When the ligand transfer F* + SiCl2(CH3)2 → Cl* + SiFCl(CH3)2, which hands Cl to a top Pb atom (originally bonded to 7 F) on β-phase PbF2(111) (A = 1.35 nm² per surface cell) is calculated with RPBE//r2SCAN+rVV10 (remark: not checked against measurements), the adsorption energy before reaction (negative if bound) is 0.57 eV. When one impact of a neutral 25 eV Ne atom on rearranged form of amorphous Si3N4 with NH2 and NH (incident along the normal, on a line that passes 1.12 Å from N 4.2 Å below the top and 0.41 Å from Si 5.2 Å below the top, slab at 0 K) is calculated with r2SCAN molecular dynamics (remark: one trajectory, not a mean; a learned potential made the glass), the greatest depth of the Ne (below the host's highest atom, negative above it) is 4.27 Å, the closest approach of the projectile to any H atom is 1.61 Å, the closest approach of the projectile to any N atom is 1.55 Å, the closest approach of the projectile to any Si atom is 1.37 Å, the greatest recoil energy of any of the slab's Si atoms is 2.90 eV and the greatest recoil energy of any of the slab's N atoms is 5.15 eV. We ran HSE on a technetium-on-hafnium substitution in monoclinic HfO2 (No. 14) (charge +1, spin 1, about C1 symmetry, nucleus: Tc with 7 O at 1.93 to 2.15 Å, part of the defect and with the most spin) and found that its net spin on the atom (in its Voronoi cell) is 1.611 electrons, its net s spin on the atom (in its PAW sphere) is 0.007 electrons, its net p spin on the atom (in its PAW sphere) is 0.009 electrons, its net d spin on the atom (in its PAW sphere) is 1.537 electrons and its net f spin on the atom (in its PAW sphere) is 0.001 electrons. We ran PBEsol ΔSCF on r2SCAN+rVV10 geometries on an F atom (in F5Mo; bonded to Mo, and to 2 La of the surface; F-Mo 2.07 Å, F-surface La 2.70 to 2.71 Å) of reacted MoF6 (split into F5MoO (with O from the slab, on La) and F (on La)) on clean hexagonal La2O3(0001) (at a coverage of 0.83/nm²) (remark: not checked against measurements; other products may be lower; a little less sure, as it converged slowly) and found that its core-level F 1s binding-energy shift (relative to F bonded to Mo in gaseous MoF6) is -3.46 eV. When a B–vacancy defect pair (B_Ge–V_Ge) in diamond-cubic germanium (total magnetic moment 1 μB for q = 0 and 0 μB for q = -1) is calculated with HISS (remark: the spin is unsure; a lower electronic state was found; the pair isn't bound at some charges; such values missed their lab check), the vertical emission energy if radiative (electron capture at charge 0) is 0.46 eV, the vertical photoionization energy (electron release from charge -1) is 0.88 eV, the vertical emission energy if radiative (hole capture at charge -1) is 0.18 eV and the vertical photoionization energy (hole release from charge 0) is 0.60 eV. We ran r2SCAN+rVV10//rev-vdW-DF2 on SiH2I2 on the Co/Si-terminated (100) facet of CoSi after preadsorption of 1.9 Cp rings per nm² (lateral cell area: 1.56 nm²) (remark: the same calculation in rev-vdW-DF2 missed its lab check on clean surfaces; it may split as it lands; the slab's lower magnetic state isn't used) and found that its adsorption energy (negative if bound) is -2.72 eV. When MoSSe bilayer, AbA AbA stacked, layers S-Mo-Se (lower) and Se-Mo-S (upper) counted from the bottom (under a normal load of 2 GPa, stacking sequence read from the bottom, uppercase = anion) is calculated with r2SCAN+rVV10 (remark: not checked against measurements), the energy (enthalpy) relative to AbA BcB stacking is 126.13 meV per unit cell and the interlayer spacing between the facing atomic planes is 3.621 Å. When a Si–Si defect pair (Si_Al–Si_Al) in α-aluminum oxide (#167) (charge -2, C3 symmetry, local vibrational mode: the highest of 2, 2-fold degenerate) is calculated with PBEsol at r2SCAN's lattice (remark: its lab check passed, but had no case like this), the harmonic wavenumber is 954 cm-1. When the reaction Hf(CH3)2Cp2(g) + 1/2 Si2Cl6(g) + 11/2 H2(g) → HfSi(s) + 6 C2H4(g) + 3 HCl(g) is calculated with optB88-vdW//rev-vdW-DF2 (remark: this method missed its lab check, putting depositions too far uphill), the electronic reaction energy is 3.94 eV, the reaction free energy with each gas at 1 bar (200 °C) is 2.30 eV, the reaction free energy with each gas at 1 bar (300 °C) is 1.86 eV and the reaction free energy with each gas at 1 bar (400 °C) is 1.44 eV. When the reaction SiH2Cl2* → SiHCl2* + H* on Si-terminated CoSi2(111) precovered with 2.7 Me-amd per nm² (1.49 nm² cell, Me-amd: N,N'-dimethylacetamidinate) is calculated with r2SCAN+rVV10//rev-vdW-DF2 (remark: not checked against measurements; the layer rearranges into a lower form than its reference; the layer has a lower arrangement that the search missed), the reaction energy (each species adsorbed separately) is -0.84 eV. When an O atom (bonded to 3 Ga; 3.12 Å from the defect) at an O vacancy (charge 0; the missing O was bonded to 3 Ga and 1 Zn; nearest metals Ga at 1.4 Å, Ga at 1.8 Å, Zn at 2.6 Å, Ga at 2.8 Å and Ga at 3.5 Å) in amorphous gallium-zinc oxide (5:1 Ga:Zn) is calculated with r²SCAN (remark: such values missed their lab check; a learned potential made the glass; includes a lasting rearrangement of the glass), the quadrupole coupling C_Q of ¹⁷O is 4.86 MHz and the field-gradient asymmetry η is 0.35. We ran r²SCAN on an O atom (bonded to 3 Ga; 2.77 Å from the defect) at an O vacancy holding two H (charge +2; as one H on metal and a hydroxyl; the missing O was bonded to 1 In and 2 Ga; nearest metals Ga at 1.8 Å, Ga at 1.9 Å, In at 2.5 Å, Ga at 3.2 Å and Ga at 3.6 Å) in amorphous indium-gallium oxide (1:5 In:Ga) (remark: such values missed their lab check; a learned potential made the glass) and found that its quadrupole coupling C_Q of ¹⁷O is 5.62 MHz and its field-gradient asymmetry η is 0.64. When a lone Co adatom on two epitaxial Ag monolayers strained to the in-plane lattice of the underlying Ru(0001) is calculated with r2SCAN+rVV10 (remark: not checked against measurements; a lower site may have been missed; the adatom is metastable, as it's lower once it enters or rearranges the surface; it may sink or react before it hops; the adatom is partly embedded, or the surface buckles under it; probably depends on the cell's size; the added element's arrangement is assumed), the barrier for exchange with a surface atom is 0.623 eV. We ran rev-vdW-DF2 on r2SCAN+rVV10 geometries on one N2 molecule in amorphous La2Si2O7 (at one cell's bottleneck, in a ring of 4 La, 1 Si and 5 O atoms, centred 0.95 Å from the nearest atom of the undisturbed glass, closest contact N to O 2.40 Å) (remark: not checked against measurements; a learned potential made the glass; bonds of the glass change; a lower path may be missing) and found that its barrier to permeation (highest point of the easiest path through the glass, relative to the free gas) is 2.33 eV and its barrier to diffusion (highest point of the easiest path through the glass, relative to the lowest site) is 1.67 eV. When the reactant complex of the gas-phase ligand exchange MoHF5 + AlH3 → MoH2F4 + AlH2F (singlet) is calculated with r2SCAN-D4//ωB97X-D3(BJ) (remark: not checked against measurements), the enthalpy at 298 K relative to the separated reactants is -33.6 kJ/mol. We ran LDA on r2SCAN+rVV10 geometries on the W/o-Hf0.5Zr0.5O2/W stack in short circuit ((001)-oriented Pca2_1 film, (110)-oriented metal) (8 cation planes thick, ordered alloy, bcc W strained to fit the film, single domain, polarization counted from cubic fluorite, with Sn in place of all the outermost cations at its top interface, at the bottom electrode) (remark: the same calculation in r2SCAN+rVV10 missed its lab check; an interface reacted; includes any change in the interface's bonding) and found that its change in the electron barrier on polarization switching (pointing away from the electrode minus toward it) is -0.26 eV.